orthorhombic TcRe4C3 (No. 63) by r²SCAN -> bulk modulus 405 GPa
Pt2Cu3Be12Ge (Imm2) by r²SCAN -> bulk modulus 157 GPa
hexagonal SnNi3Ge (No. 187) by r²SCAN -> bulk modulus 162 GPa
trigonal Al3Ga32CdN36 (No. 143) by r²SCAN -> bulk modulus 194 GPa
cubic Ni4MgDy (No. 216) by r²SCAN -> bulk modulus 137 GPa
BaSi4O9 (Pbcm) by r²SCAN -> bulk modulus 45 GPa
monoclinic Al4GaTi2Ge (No. 12) by GGA-PBEsol -> bulk modulus 115 GPa
Tb2Ge2O7 (P41212) by r²SCAN -> bulk modulus 150 GPa
tetragonal CdPt2Ti (No. 139) by r²SCAN -> bulk modulus 194 GPa
trigonal MoCr2O6 (No. 150) by r2SCAN+U -> bulk modulus 206 GPa
cubic ordered Sn0.125Ge0.875 (No. 215) by r2SCAN+rVV10 -> bulk modulus 68 GPa
tetragonal AlCu17P9 (No. 119) by r²SCAN -> bulk modulus 121 GPa